Simulation summary

The (0001) surface of TaSi (space group P63/mmc) (4.9 Å film) was studied in LDA, where its vacuum work function equals 5.03 eV.

The (010) surface of Ni2GeSi (space group Pmc21) (11.5 Å film) was studied in LDA, where its vacuum work function equals 4.46 eV.

Within PBE, the (11-20) surface plane of PtSrAs (space group P63/mmc, no. 194) (4.3 Å thick film) is found to have a vacuum work function of 3.51 eV.

Within rVV10, a sheet of ScNbSe4 (space group P2/m) (1 layer) is found to have a vacuum work function of 5.68 eV.

The (100) surface plane of NbSiAs (space group P4/nmm, no. 129) (5.2 Å thick film) was studied in PBE, where its vacuum work function equals 4.51 eV.

In experiments on TaN (phase not stated), the work function is 4.3 eV (film, approximate, gate metal). The (10-10) surface plane of ε-TaN (space group P-62m, no. 189) (6.0 Å thick film) was studied in r2SCAN, where its vacuum work function equals 3.56 eV.

Within r2SCAN, the (10-11) surface plane of FeNi (space group R-3m, no. 166) (8.5 Å thick film) is found to have a vacuum work function of 4.62 eV.

A (001)-cut slab of NiSi (ca. 8 Å thick, outermost silicon exchanged for germanium) was studied in revPBE, where its vacuum work function equals 4.39 eV.

Measurements on TiSi2 (Fddd) find a work function of 3.95 eV. Within RPBE, the (100) surface plane of C49 TiSi2 (space group Cmcm, no. 63) (8.9 Å thick film) is found to have a vacuum work function of 4.38 eV.

Within vdW-DF2, the (0001) surface plane of Ta2Ti (space group P-3m1, no. 164) (14.1 Å thick film) is found to have a vacuum work function of 3.49 eV.

Within PBEsol, the (001) surface of Ta6Mo (space group C2/m) (7.2 Å film) is found to have a vacuum work function of 3.83 eV.

The (110) surface plane of CuSe (space group F-43m, no. 216) (9.6 Å thick film) was studied in PBE+D4, where its vacuum work function equals 5.72 eV.

The (010) surface plane of GaIn2AsSb2 (space group Imm2, no. 44) (6.7 Å thick film) was studied in PBE+D3, where its vacuum work function equals 4.52 eV.

Within r2SCAN, the (001) surface plane of Ag2Mg (space group Cmcm, no. 63) (11.9 Å thick film) (remark: doubtful: the k-mesh, or the interpolation on it, may be too coarse) is found to have a vacuum work function of 4.27 eV.

Within optB88-vdW, a (100) film of Cu3Sb (about 9 Å thick) is found to have a vacuum work function of 4.59 eV.

Within PBEsol, the (11-20) surface plane of WHfCN (space group P3m1, no. 156) (5.9 Å thick film) is found to have a vacuum work function of 4.15 eV.